* C6H12Te2 in P-1: HSE06+D3(BJ) computed lowest direct band-gap energy E$_{dir}$ 1.824 eV, orientationally averaged effective hole mass (harmonic average) 1.776 m_0
* orthorhombic BiN$_{2}$F$_{5}$ in Immm, +1.5% isotropic strain within the (100) plane: rev-vdW-DF2 computed lowest direct band-gap energy E$_{dir}$ 2.170 eV
* monoclinic ZnN$_{6}$ in C2, -3% equibiaxial strain in (001), other strain components zero: DD-r2SCANH computed lowest direct band-gap energy E$_{dir}$ 6.554 eV
* thortveitite-type Mg2As2O7 in C2/m, +1% uniaxial strain along [010]: hybrid DFT (HSE06) computed lowest direct band-gap energy E$_{dir}$ 5.368 eV, orientationally averaged effective hole mass (harmonic average) 1.341 m_0, median photon energy of the optical transitions 12.57 eV
* trigonal YGeTaO$_{6}$ in P-31c, at the lattice parameters of YTiTaO$_{6}$: hybrid DFT (HSE06) computed lowest direct band-gap energy E$_{dir}$ 5.073 eV
* monoclinic Cs$_{2}$BaZn$_{2}$S$_{4}$ in C2/m: hybrid DFT (HSE06) computed lowest direct band-gap energy E$_{dir}$ 3.296 eV
* ZnO, applied [11-20]–[1-100] shear of +2.25%: DFT (r2SCAN) computed lowest direct band-gap energy E$_{dir}$ 1.197 eV [experiment: unstrained ZnO (P63mc): band gap 3.44 eV (0 K, direct)]
* BiSeCl in P21/m: PBE0 computed lowest direct band-gap energy E$_{dir}$ 2.952 eV, median photon energy of the optical transitions 5.735 eV
* Ba2PbTe3 in P-3m1, +2% biaxial strain in the (0001) plane: PBE0-1/3 computed lowest direct band-gap energy E$_{dir}$ 3.163 eV
* C2H6N10O2 in P-1, -1% biaxial strain in the (001) plane: DFT (LDA) computed lowest direct band-gap energy E$_{dir}$ 3.401 eV
* 1T-SnSe2 in P-3m1, +0.75% biaxial strain in the (10-10) plane: N12-SX computed lowest direct band-gap energy E$_{dir}$ 1.900 eV, orientationally averaged effective hole mass (harmonic average) 0.430 m_0 [experiment: unstrained SnSe2 (CdI2 type (C6), P-3m1): smallest direct gap 1.62 eV (direct transition, optical absorption)]
* SnGe5Se5Te in P3m1: TASK computed lowest direct band-gap energy E$_{dir}$ 0.982 eV